Formula, Symmetry, Theory, Remark, Calculated band gap [eV], measured
Ba3ZrNb2O9, P-3m1, HSE06, -, 0.0, -
UBa₂S₆, P4₂/nmc, r²SCAN+rVV10, -, 0.5, -
C₁₆H₁₅BrN₂O, P1̄, HSE06, -, 3.6, -
Rh₄Sr₃As₄, Pmmm, r²SCAN, -, 0.0, -
CuLi₂Cl₃, Imm2, HSE06, -, 4.2, -
TaPrO₄, P2₁/c, GW (G₀W₀@r²SCAN), 4f levels left out, 5.6, -
BaF₂, P6̄2m, HSE06, -, 8.4, "BaF2 (cubic fluorite, Fm-3m): band gap = 11.0 eV"
Co₄NbSc₃, I4/mmm, r²SCAN, -, 0.0, -